| Formula | System | Functional | Remark | C_Q (e²qQ/h) of ¹⁷O [MHz] |
|---|---|---|---|---|
| amorphous InGaZnO4 (cooled at 3 K/ps) | O atom (bonded to 1 In and 3 Ga; 2.74 Å from the defect) at an O vacancy holding two H (charge +2; as one H on metal and a hydroxyl; the missing O was bonded to 3 In and 1 Zn; nearest metals In at 2.1 Å, In at 2.1 Å, In at 2.6 Å, Zn at 2.7 Å and Ga at 3.2 Å) | LAK on r²SCAN geometries | such values missed their lab check; a learned potential made the glass | 1.82 |